DFT-HSE06 gives PbSiC (Cm) a volume of 22.5 Å³ per atom.

PET-OMat-S (machine-learned potential) predicts that Li2ZnGeTe4 (I-4) has an energy of formation of -0.54 eV per atom.